Calculated properties

r2SCAN run on NaMgP (Pnma) finished: density = 2.17 g/cm³, cohesive energy = 2.82 eV/atom
r²SCAN+rVV10 run on Li₂Zn(CO₃)₂ (P1̄) finished: density = 3.27 g/cm³, energy above competing phases = 16 meV/atom, cohesive energy = 5.24 eV/atom
r²SCAN+rVV10 run on Pb2MnTcO6 (Fm-3m) finished: density = 9.34 g/cm³, energy above competing phases = 52 meV/atom, cohesive energy = 4.97 eV/atom
r2SCAN run on BeSiO₃ (R3̄) finished: density = 3.54 g/cm³, energy above competing phases = 259 meV/atom, cohesive energy = 6.15 eV/atom
r2SCAN run on WNi₂Ir (Pmn2₁) finished: density = 16.20 g/cm³, cohesive energy = 6.31 eV/atom, states at Fermi level = 0.495 per eV per atom
r2SCAN run on LiYbAs (P-62m), no spin finished: density = 7.02 g/cm³, cohesive energy = 3.36 eV/atom, states at Fermi level = 0.12 per eV per atom
r²SCAN+D4 run on Hg₄O₂BrF (Cc) finished: density = 9.64 g/cm³, energy above competing phases = 25 meV/atom
r2SCAN run on MgCu2 (Fd-3m) finished: density = 5.97 g/cm³, energy above competing phases = -56 meV/atom, cohesive energy = 3.29 eV/atom, states at Fermi level = 0.39 per eV per atom; vs experiment: density 5.7924 g/cm³ (single crystal, 200 K)
r2SCAN run on Lu₂BiZrO₄ (P4/mmm) finished: density = 9.41 g/cm³, energy above competing phases = 45 meV/atom, cohesive energy = 6.65 eV/atom, states at Fermi level = 0.06 per eV per atom
PBE run on SrCuSb₂ (P4/nmm) finished: density = 6.15 g/cm³, energy above competing phases = 30 meV/atom, cohesive energy = 3.13 eV/atom, states at Fermi level = 0.50 per eV per atom
r²SCAN+rVV10 run on beta-Ni3Sb (Fm-3m) finished: density = 9.91 g/cm³, energy above competing phases = 58 meV/atom, cohesive energy = 4.46 eV/atom, states at Fermi level = 0.60 per eV per atom
r²SCAN+U run on SrLaV₂O₆ (P1) finished: density = 6.01 g/cm³